According to r2SCAN, sodium lithium ruthenium oxide (Na<sub>3</sub>LiRuO<sub>5</sub>) [P-1, triclinic] has an electron mass (along [1−10]) of 4.0 m_e and an electron mass (at 8° from the normal to the ab plane) of 29 m_e.

According to r2SCAN, gadolinium aluminate (GdAlO<sub>3</sub>) [Imma, orthorhombic] has an electron mass (along b) of 16 m_e.